Calculated properties

| formula | space group | case | theory | remark | result |
|---|---|---|---|---|---|
| SrLaCuO4 | Cmmm | -0.8% biaxial strain in the (001) plane | LDA+U | - | density of electronic states g(E) within roughly 0.4 eV on either side of the Fermi level 0.268 states/eV per atom |
| C2Nb3S4Ta3 | P-3m1 | - | DFT-LDA | - | density of electronic states g(E) within roughly 0.4 eV on either side of the Fermi level 0.693 states/eV per atom |
| CCu3Hg | Pm-3m | (001) in-plane biaxial strain of -2.4% | MACE-MPA-0 (machine-learned potential) | - | lowest zone-centre optic mode frequency (negative when imaginary) 76.81 cm-1 |
| FeRu2V | Fm-3m | - | GGA-PBEsol | - | mass density 9.945 g/cc; avg. NN distance rNN 2.559 Å; a-axis lattice constant 5.909 Å; mean V-site bond distance (CN = 8) 2.559 Å |
| CdMg4S4Te | R3m | -1% biaxial strain in the (0001) plane | PET-OMAD-S+D3(BJ) (machine-learned potential) | - | volume 24 A^3/atom |
| CoMnNi | P3m1 | - | GGA-PBEsol | doubtful | mass density 9.411 g/cc; avg. NN distance rNN 2.384 Å; a-axis lattice constant 2.426 Å; cell length c 5.975 Å; mean Co-site bond distance (CN = 12) 2.424 Å |
| cubic perovskite BaO3Ti | - | (111) in-plane biaxial strain of +2.4% | PET-OMat-S (machine-learned potential) | - | strain energy Es 16.11 meV per atom; average in-plane stress (tensile positive) 7.892 GPa |
| thortveitite-type Ge2In2O7 | C2/m | +1% strain along [001], no Poisson relaxation | PBE+D3(BJ) | - | strain energy Es 0.821 meV per atom; tension-positive uniaxial stress 1.889 GPa |